an extra Y atom in amorphous Ir45Ta55 (relaxed from the largest voids, mean over sites) was studied in r²SCAN (remark: a learned potential made the glass), where its Y Bader charge at the local minimum equals 1.57 e, its V$_{B}$(Y), relaxed site equals 13.8 Å3, its μ(Y) at the equilibrium site equals 0 μ_B and its separation of the yttrium atom from its closest neighbor in the relaxed state equals 2.77 Å.

Y on Al's site next to Zn on Al's site in wurtzite AlN (space group P63mc) (charge -1, atom: Y with 5 N at 2.15 to 2.99 Å, part of the defect) was studied in r²SCAN, where its ground-state q$_{Bader}$(Y) equals 1.95 e.

Within r²SCAN, vacancy-mediated migration of Y in NbB$_{2}$ (space group P6/mmm) (substitutional on the Nb site, paired with V_Nb) is found to have a Bader charge of Y in the lowest-energy configuration of 1.52 e, a local magnetic moment on Y in the most stable configuration of 0 μ_B, a relaxation volume in the lowest-energy state of 1.8 Å3, a shortest Y–B interatomic distance in the most stable configuration of 2.49 Å and a shortest Y–Nb interatomic distance in the most stable configuration of 3.12 Å.

The Al$_{Y}$–Si$_{Y}$ center in cubic Y$_{2}$O$_{3}$ (space group Ia$\bar{3}$) (charge state +1, on the Y site with 6 O neighbors at 2.28 Å and the Y site with 6 O neighbors at 2.25–2.33 Å) was studied in r²SCAN, where its net Bader charge of one yttrium atom located 3.0 Å from the centre of the defect equals 2.22 e, its net Bader charge of one yttrium atom located 3.1 Å from the centre of the defect equals 2.21 e, its net Bader charge of one oxygen atom located 3.5 Å from the centre of the defect equals -1.41 e, its net Bader charge of one oxygen atom located 3.6 Å from the centre of the defect equals -1.53 e, its net Bader charge of one yttrium atom located 3.6 Å from the centre of the defect equals 2.21 e and its net Bader charge of one oxygen atom located 3.7 Å from the centre of the defect equals -1.58 e.

Within r²SCAN, vacancy-mediated migration of Y in ZrB$_{2}$ (space group P6/mmm) (substitutional on the Zr site, paired with V_Zr) is found to have a Q$_{B}$(Y, TS) from Bader charge analysis of 1.59 e, a μ(Y) at the transition state of 0 μ_B, a defect relaxation volume in the saddle-point configuration of 7.1 Å3, a d$_{min}$(Y-B) at the TS of 2.56 Å and a d$_{min}$(Y-Zr) at the TS of 3.13 Å.

Within r²SCAN+rVV10, individual Y atom on a free-standing 1H-MoSe$_{2}$ monolayer in which O occupies one Se site of the upper Se plane (adatom site after deposition from below) is found to have a net atomic charge of Y from Bader analysis of 1.31 e, a Hirshfeld moment on Y of 0.99 μ_B, a net magnetic moment (spin) of 3 μ_B, a shortest yttrium–selenium distance of 2.67 Å and a shortest yttrium–molybdenum distance of 3.45 Å.

an extra Y atom in amorphous silicon oxycarbide with 9% C and no H (charge +1, mean over cells' lowest sites) was studied in r²SCAN (remark: the glass is a bond-switching model), where its net atomic charge of Y from Bader analysis equals 2.23 e and its net magnetic moment (spin) equals 0.0 μ_B.